{"compound": "OV⁰ defect in cubic SiC with Ge on three side sites at a strain of (−2%, −2%, 0%)", "method": "ΔSCF r²SCAN", "ZPL position [eV]": 1.457}
{"compound": "h-BN strained by (−1, −1)% with C replacing B at (1,0) and (1,1) and N at (0,0) and (1,-1), O replacing N at (-1,-1) and Be replacing B at (-1,-1)", "method": "ΔSCF with r²SCAN (spin-purified singlet)", "ZPL position [eV]": 3.129}